Simulation summary

Sb adatom on freestanding 1H-MoS2 (monolayer) with a triple S-column vacancy around one ring, TS for passing through the sheet
functional: r²SCAN+rVV10
distance from the sheet's mid-plane: 0.00 Å
Bader charge of Sb: -0.63 e
Hirshfeld moment of Sb: 0.00 μB
net spin moment: 1 μB
shortest Sb-Mo distance: 2.52 Å
deformation energy of the sheet: 3.12 eV

gas-phase dipolar dissociation e⁻ + CoH → Co⁺ + H⁻ + e⁻
functional: CCSD(T)//ωB97X-D3(BJ)
remark: not checked against measurements; spin-contaminated
thermochemical threshold energy at 0 K: 9.38 eV

Ru(10-15) with adsorbed CH3CHCHCH2
functional: rev-vdW-DF2
remark: this method missed its lab check
formation energy (against CH4(g) and H2(g)): 1.55 eV

amorphous In-Ga-Zn oxide (In:Ga:Zn = 4:1:1), O atom (bonded to 3 In at 2.09 to 2.17 Å), defect-free, quenched sample 4
functional: LAK on r²SCAN geometries
remark: such values missed their lab check; a learned potential made the glass
quadrupole coupling C_Q of ¹⁷O: -3.49 MHz

B20 ruthenium monosilicide, sulfur replacing silicon
functional: DFT-HSE06
remark: a further charge may be stable; this method missed its lab check
highest stable charge: 2 e
lowest stable charge: 0.00 e

amorphous SiO2 with 4.1 OH per 100 Å² of surface, reaction [CH3O3S]* + Hf(NMe2)4 → NMe2* + [CH3O3S]Hf(NMe2)3 (Hf(NMe2)4 = tetrakis(dimethylamido)hafnium) at a full inhibitor layer of methanesulfonic acid (bound by MeSO3H + OH* → CH3SO3* + H2O; 3.4 per nm²), less one molecule per cell,, in-plane cell area 1.45 nm², pressure of the gas 10 Pa
functional: transition-state theory on r²SCAN+rVV10
remark: not checked against measurements; a higher saddle may lie on the way; an unconfirmed saddle; one patch of a glass that a learned potential made; the separated products may be too high; the slab has a lower form; with estimated vibrations
log10 of the net rate per site in s⁻¹, ignoring competing reactions (150 °C): 1.0
log10 of the net rate per site in s⁻¹, ignoring competing reactions (250 °C): 0.0
log10 of the net rate per site in s⁻¹, ignoring competing reactions (350 °C): -0.7

gas-phase dissociation C3F8⁻ (much stretched) → i-C3F7 + F⁻, parent molecule: octafluoropropane
functional: ωB97M-V//ωB97X-D3(BJ)
remark: not checked against measurements; the ion is at best metastable
dissociation energy at 0 K: 1.54 eV

interstitial hydrogen in amorphous indium zinc oxide (In:Zn = 1:3)
functional: HSE06 + transition-state theory with r²SCAN prefactors
remark: a learned potential made the glass; the activation energy is too high, to judge by measurements
standard deviation over samples of the activation energy of the defect's diffusivity (charge +1, 100 to 400 °C): 0.20 eV

an adatom of Pt on free-standing monolayer 2H-WSe2
functional: r²SCAN+rVV10
remark: the carrier is lower when delocalised; such values missed their lab check
transition level above valence band (+1/0): -0.69 eV
transition level below conduction band (+1/0): 2.39 eV
transition level relative to the vacuum level (+1/0): -6.04 eV

amorphous InGaZnO4, O atom (bonded to 1 In, 1 Ga and 1 Zn; 3.59 Å from the defect) at an O vacancy holding two H (charge +2; as one H on metal and a hydroxyl; the missing O was bonded to 3 In and 1 Ga; nearest metals In at 2.1 Å, In at 2.2 Å, Ga at 2.3 Å, In at 2.4 Å and Ga at 3.4 Å)
functional: HSE06 on r²SCAN geometries
remark: such values missed their lab check; a learned potential made the glass
quadrupole coupling C_Q of ¹⁷O: 5.02 MHz

trigonal Nb2N (diniobium nitride) (P-31m), neutral nitrogen monovacancy, most stable N vacancy, N chemical potential set to that of the pure element
functional: DFT-r2SCAN
remark: not checked against measurements
defect formation energy: 3.68 eV

SiHMe3 adsorbed on bare RuAl(110), molecularly adsorbed at 1.00 per nm²
functional: r²SCAN+rVV10
remark: this method missed its lab check; at best metastable, as a reacted form is lower in r2SCAN+rVV10
adsorption energy (negative if bound): -0.67 eV

GeH4 adsorbed on silicon (100)-(2×1) terminated with one F per dimer atom, molecularly adsorbed at 0.85 per nm²
functional: r²SCAN+rVV10
deformation energy of the surface: 0.02 eV
deformation energy of the adsorbate: 0.00 eV
interaction energy of the deformed adsorbate and surface: -0.26 eV
nonlocal dispersion term of the adsorption energy: -0.16 eV
zero-point energy change on adsorption: 0.04 eV
highest harmonic wavenumber of the adsorbate: 2189 cm-1

GaN (gallium nitride), germanium–fluorine complex (Ge_Ga–F_i), charge-state-specific ground-state geometry
functional: DFT-HSE06
remark: not checked against measurements
change in formation energy at a hydrostatic volume change of -1.5% (charge 0): 124 meV
change in formation energy at a hydrostatic volume change of +1.5% (charge 0): -118 meV
change in formation energy at -2% biaxial strain in the (001) plane (charge 0): 266 meV
change in formation energy at +2% biaxial strain in the (001) plane (charge 0): -243 meV
change in formation energy at -1% strain under uniaxial stress along [100] in the most favourable orientation (charge 0): 41 meV
change in formation energy at +1% strain under uniaxial stress along [100] in the most favourable orientation (charge 0): -43 meV

V_O defect in the interface region of a-HfO2 on a-InGaZnO4, 1.5 Å into the amorphous HfO2 from interface 2, total charge +1, reaction: H in the O vacancy → the vacancy + H on a nearby anion
functional: HISS
remark: one path at one site in one model; not checked against measurements
forward barrier: 1.27 eV
reverse barrier: 1.00 eV
reaction energy (final less initial state): 0.27 eV

In-Zn-O in the amorphous phase (In:Zn at. ratio 2:1), O atom (bonded to 3 In and 1 Zn; 2.33 Å from the defect) at an O vacancy (charge +2; the missing O was bonded to 3 In and 1 Zn; nearest metals Zn at 1.9 Å, In at 2.3 Å, In at 2.6 Å, In at 2.7 Å and In at 3.2 Å)
functional: DFT-r2SCAN
remark: such values missed their lab check; a learned potential made the glass
quadrupole coupling C_Q of ¹⁷O: 2.86 MHz
field-gradient asymmetry η: 0.35